When Sr$_3$GeO (No. 62) is calculated with r2SCAN meta-GGA, the epitaxial strain on GaN(0001) (best simple match) is 22.7 %.